* 3C-SiC, substitutional Li impurity at the C site, q = +3, Li relaxed off-site to a vacancy–interstitial-like geometry, no electron–phonon scattering, defect density 1e20 cm⁻³: PBEsol (partly with r2SCAN force constants) + T-matrix and Boltzmann transport (remark: the same calculation in r2SCAN missed its lab check on dopants that give free carriers; the defect's scattering is probably a little low; may not be converged in the phonon mesh; from a small supercell, whose images affect the defect strongly) reduction of the lattice thermal conductivity at 300 K 60 %, added thermal resistivity at 300 K 3.1 m K/kW
* InGaZnO4 in the amorphous state, Zn atom (bonded to 4 O at 1.87 to 2.07 Å), defect-free, melt-quenched sample 7: HSE06 on r2SCAN geometries (remark: such values missed their lab check; a learned potential made the glass; the sign means little, as η is near 1) quadrupole coupling C_Q of ⁶⁷Zn 23.9 MHz
* α-cristobalite SiO2(101) with 4.9 single Si-OH groups per nm², reaction O-MoCl2(OH)2* + H2O → O-MoCl(OH)3* + HCl (co-reactant's ligand exchange; following O-H* + MoCl5 → O-MoCl4* + HCl and then O-MoCl4* + H2O → O-MoCl3(OH)* + HCl and then O-MoCl3(OH)* + H2O → O-MoCl2(OH)2* + HCl; the grafted Mo is bonded to one O of the surface), 1.63 nm² surface cell: transition-state theory on r2SCAN+rVV10 (remark: this method missed its lab check on barriers; a lower path may exist; other bonds change too; the products lie above the transition state) log10 of the rate of crossing the barrier in s⁻¹ (from the gas at 1 Torr, per free site, 100 °C) 2.6, log10 of the rate of crossing the barrier in s⁻¹ (from the gas at 1 Torr, per free site, 200 °C) 2.3, log10 of the rate of crossing the barrier in s⁻¹ (from the gas at 1 Torr, per free site, 300 °C) 2.1, log10 of the rate of crossing the barrier in s⁻¹ (from the gas at 1 Torr, per free site, 400 °C) 2.0, log10 of the rate constant of crossing the barrier in s⁻¹ (from the adsorbed state, 100 °C) 3.3, log10 of the rate constant of crossing the barrier in s⁻¹ (from the adsorbed state, 200 °C) 5.3
* zinc-blende Si0.5Ge0.5, H interstitial defect adjacent to a substitutional B impurity at the Ge site, an ordered alloy, charge -1, spin 1/2, about C3v symmetry, nucleus: Si with 4 Ge at 2.40 Å, 8.09 Å from the atom with the most spin, mean of 3 alike: hybrid DFT (HSE06) (remark: this charge is never the stable one; probably depends on the cell's size) net spin on the atom (in its Voronoi cell) 0.011 electrons, net s spin on the atom (in its PAW sphere) 0.002 electrons, net p spin on the atom (in its PAW sphere) 0.002 electrons
* splitting of chemisorbed WO2I into adsorbed WO2 and an iodine adatom on Si-terminated WSi2(112) with the tetragonal structure: rev-vdW-DF2 (remark: this method puts whole depositions too far uphill; the surface itself rearranges) reaction energy (each species adsorbed separately) 0.04 eV
* Cu (111), bare, bis(cyclopentadienyl)ruthenium adsorbed on a full inhibitor layer of butanethiol (bound by BuSH → C4H9S* + ½ H2; 6.1 per nm²), less one molecule per cell,, 1.48 nm² supercell: optB88-vdW//r2SCAN+rVV10 (remark: not checked against measurements) molecular adsorption energy (negative if bound) -0.47 eV
* Ru (0001), bare, reaction SiMe3(OMe) → C4H11OSi* + H* (by C-H scission; SiMe3(OMe) = methoxytrimethylsilane), lateral cell area 1.01 nm², under 10 Pa of gas: transition-state theory on rev-vdW-DF2//r2SCAN+rVV10 (remark: this method missed its lab check on sticking probabilities; assumes that the H is carried off) log10 of the net rate per site in s⁻¹, ignoring competing reactions (150 °C) 3.6, log10 of the net rate per site in s⁻¹, ignoring competing reactions (250 °C) 2.7, log10 of the net rate per site in s⁻¹, ignoring competing reactions (350 °C) 2.1, log10 of the net rate per site in s⁻¹, ignoring competing reactions (450 °C) 1.7
* Σ3 (111)[1-10] symmetric tilt grain boundary of CsCl-structured NiAl with substitutional P on Ni sites, 7.04 solute atoms/nm²: PBEsol + Landauer transport (remark: the same calculation in r2SCAN missed its lab check on pure metals' clean boundaries; the solute changed the boundary's structure; may not be converged) specific resistance added to the clean boundary's 0.288 fΩ m², specific resistance 0.968 fΩ m², mean electron reflection probability 51.2 %, Landauer conductance per area 0.5288 ×10¹⁵ S/m²